Calculated properties

Crystal  Space group  Method  ΔE_f [eV/atom]
francium sulfide Fr2S3  Cmc2_1, No. 36  PET-MAD-S 1.6+D3(BJ) (machine-learned potential)  -1.0
intermetallic Pt2NiZn  Cmmm, No. 65  r2SCAN meta-GGA  -0.4